Computed values

According to r²SCAN+rVV10, Mo(NMe2)4 adsorbed on α-cristobalite SiO2(101) with 2.4 OSiMe3 and 2.4 OH per nm² (coverage 0.61 per nm², intact) (remark: one of several forms of this termination) has a net Bader charge of the adsorbate of 0.01 e and an adsorbate-induced shift of the vacuum level of 0.00 eV.

According to rev-vdW-DF2, CH2C(C)CH adsorbed on the Ru (10-11) facet has a net Bader charge of the adsorbate of -0.96 e, a work function change upon adsorption at one adsorbate per 0.93 nm² of -0.42 eV and a highest-frequency harmonic mode of the adsorbate of 3098 cm⁻¹.

According to rev-vdW-DF2, Mo((CH3)3CN)(N(CH3)2) adsorbed on Mo(111) has a net Bader charge of the adsorbate of -0.93 e, a work function change upon adsorption at one adsorbate per 1.2 nm² of -0.85 eV and a highest-frequency harmonic mode of the adsorbate of 2998 cm⁻¹.

At the r²SCAN+rVV10 level, BMe3 adsorbed on hydroxylated anatase TiO2(001), with 4.7 terminal OH per nm² (coverage 0.78 per nm², intact) (remark: the real surface's reconstruction is left out) shows a net Bader charge of the adsorbate of 0.00 e and an adsorbate-induced shift of the vacuum level of 0.27 eV.